## In5Ga3As8 [Pm]
optB88-vdW results
remark: doubtful: it includes the strain energy of another functional's geometry
relative energy vs. the Pmm2 ordering with 38% heteroatomic pairs: 3.112 meV per atom